Calculations on Cr3Nb2WN6 [Cmmm, no. 65] with DFT (PBE) yield a net magnetic moment μ of 0.54 μ_B/atom. Calculations on MnSbSe2I [C2/m, no. 12] (spin-polarized, FM) with DFT-LDA yield a net magnetic moment μ of 1.00 μ_B/atom. Calculations on SrFeNC2 [P4/mmm, no. 123] with DFT (PBE) yield a net magnetic moment μ of 0.17 μ_B/atom. Calculations on FeRhPtAl [Pmmm, no. 47] with DFT (PBEsol) yield a net magnetic moment μ of 0.94 μ_B/atom. With DFT (PBE), we obtain for D03 triiron silicide a net magnetic moment μ of 1.25 μ_B/atom. Experiment gives it a saturation moment per atom of 1.15 μB (D0_3, polycrystal, 300 K, MPMS magnetometry). Calculations on LiMnSeTe [Cm] (+3% uniaxial strain along [100]) with DFT-LDA yield a net magnetic moment μ of 0.00 μ_B/atom. With r2SCAN meta-GGA, we obtain for Cr3Co2ZnO8 [R-3m] a net magnetic moment μ of 0.14 μ_B/atom. With DFT-LDA, we obtain for MnFe2Ni5 [C222] (+3% biaxial strain in the (001) plane) a net magnetic moment μ of 1.43 μ_B/atom. Calculations on LiNiVO4 [Cmcm] (+1.8% shear strain between [010] and [100]) with DFT (PBE) yield a net magnetic moment μ of 0.29 μ_B/atom. Calculations on PdCrO2 [C2/m, no. 12] (uniaxial strain ε = +3% along [010]) with DFT-LDA yield a net magnetic moment μ of 0.00 μ_B/atom. With DFT (PBE), we obtain for Zr3VN4 [Pm-3m, no. 221] (+1% biaxial strain in (001), no Poisson relaxation) a net magnetic moment μ of 0.00 μ_B/atom. Calculations on Sr2ZrRuO6 [C2/m, no. 12] (uniaxial strain ε = -0.8% along [001]) with DFT (PBE) yield a net magnetic moment μ of 0.20 μ_B/atom.